Computed values

According to PBEsol+DMFT at 1200 K, tetragonal MnV2O4 (I41/a) (double counting: following, kelvin: 1200) has a magnetic ions' share of the states at the poorer edge of the gap by DMFT, taken as 0 if there is no gap or a wide band sets it of 88 %.
According to r2SCAN, Bi2Si2O7 (C2/m) has a volume of 13.9 Å³/atom.